* calcium ferrite-type SrIn$_{2}$O$_{4}$(001) with a wurtzite-stannite Cu$_{2}$HgSiS$_{4}$(110) overlayer: r2SCAN+rVV10 work of separation per unit area 0.771 J/m^2, smallest cross-interface atomic separation 1.85 Å, interfacial dipole 0.669 eV
* I4/mmm XeF2(110) on P63/mmc WSe2(0001): r2SCAN+rVV10 work of separation per unit area 0.232 J/m^2, smallest cross-interface atomic separation 3.59 Å, interfacial dipole -0.180 eV
* Al$_{0.8125}$Ga$_{0.1875}$N–Al$_{0.5}$Ga$_{0.5}$N heterointerface (substrate: AlN(0001)): HSE06 + SOC (remark: this method failed a lab check: barrier for holes) ΔE$_{v}$ (Al$_{0.8125}$Ga$_{0.1875}$N relative to Al$_{0.5}$Ga$_{0.5}$N) -0.363 eV
* Pm-3m TaIr3(100) on Imma MgB7(010): r2SCAN+rVV10 smallest cross-interface atomic separation 2.18 Å, interfacial dipole 1.48 eV
* cubic InP(110) with a tetragonal K$_{2}$PdCl$_{4}$(201) overlayer: r2SCAN+rVV10 work of separation per unit area 0.259 J/m^2, smallest cross-interface atomic separation 2.69 Å, interfacial dipole -1.15 eV
* InSe on MoSe2: r2SCAN+rVV10 with HSE06 band edges ΔE$_{c}$ (InSe relative to MoSe$_{2}$) -0.227 eV
* rhombohedral SbI$_{3}$(0001) with a hexagonal Sr(0001) overlayer: r2SCAN+rVV10 (remark: this method failed a lab check: work of separation) work of separation per unit area 1.99 J/m^2
* ZrTi$_{2}$O (Cmmm): r2SCAN meta-GGA bulk modulus B$_{0}$ 152 GPa
* amorphous Ho0.7Si0.3O1.41N0.16 on 4H-SiC: r2SCAN meta-GGA (remark: a learned potential made the glass) insulator density 6.87 g/cm3, ion-clamped dielectric constant of the insulator 3.48
* trigonal SrSb$_{2}$O$_{6}$(10$\bar{1}$1) with a face-centered cubic Pt(111) overlayer: r2SCAN+rVV10 smallest cross-interface atomic separation 2.05 Å, interfacial dipole 0.176 eV
* Fm-3m SrF2(110) on Pbam PbZrO3(100), fit 2: r2SCAN+rVV10 work of separation per unit area 0.694 J/m^2, smallest cross-interface atomic separation 2.23 Å, interfacial dipole -0.956 eV
* cubic AlAs(110) with an orthorhombic LaScO$_{3}$(100) overlayer: r2SCAN+rVV10 work of separation per unit area 1.92 J/m^2, smallest cross-interface atomic separation 1.78 Å, interfacial dipole -1.74 eV
* rhombohedral Sb$_{2}$Te$_{2}$Se(0001) with a hexagonal WSe$_{2}$(0001) overlayer: r2SCAN+rVV10 work of separation per unit area 0.288 J/m^2, smallest cross-interface atomic separation 3.66 Å, interfacial dipole -0.0107 eV
* hexagonal MoTe$_{2}$(0001) with a trigonal MgO$_{2}$H$_{2}$(0001) overlayer: r2SCAN+rVV10 work of separation per unit area 0.269 J/m^2, smallest cross-interface atomic separation 2.66 Å, interfacial dipole -0.229 eV
* C49-TiSi2 on CdSe(0001): r2SCAN meta-GGA interfacial energy -0.00634 J/m^2
* CsCl-type TiRe(100) contact on orthorhombic GeAsSe(001): r2SCAN+rVV10 with HSE06 band edges (remark: this method failed a lab check: a barrier's change between two metals on one substrate) Schottky barrier Φ$_{n}$ 1.14 eV, Schottky barrier Φ$_{p}$ 1.14 eV
* La8Ge5I (I-4): r2SCAN meta-GGA bulk modulus B$_{0}$ 51 GPa
* orthorhombic KAs(001) grown on tetragonal SnO$_{2}$(110): r2SCAN+rVV10 with HSE06 band edges ΔE$_{v}$ (KAs relative to SnO$_{2}$) 3.45 eV, ΔE$_{c}$ (KAs relative to SnO$_{2}$) 1.94 eV
* antiferroelectric PbZrO$_{3}$(100) with a tetragonal Ta$_{2}$Ni(101) overlayer: r2SCAN+rVV10 (remark: this method failed a lab check: work of separation) work of separation per unit area 2.23 J/m^2
* Sc$_{3}$MgN (Pm$\bar{3}$m): r2SCAN meta-GGA theoretical energy band gap 0.0 eV
* Y$_{2}$MgNi$_{16}$(10$\bar{1}$4) slab (R3m): r2SCAN meta-GGA specific surface energy 2.1 J/m^2
* cubic ZrC(100) with a MgCu2-type YPt$_{2}$(100) overlayer: r2SCAN+rVV10 work of separation per unit area 2.61 J/m^2, smallest cross-interface atomic separation 2.09 Å, contact potential difference 0.519 eV
* zircon GdVO$_{4}$(100) with a face-centered cubic Al(111) overlayer: r2SCAN+rVV10 smallest cross-interface atomic separation 1.85 Å, interfacial dipole -0.486 eV
* Cu(111)–rock salt-type ZrN(001) interface: r2SCAN+rVV10 interface separation energy 2.37 J/m^2, effective work of adhesion min(W$_{sep}$, 2γ_metal) 2.37 J/m^2, angle of contact 73.9 deg, vertical distance across the interface 2.48 Å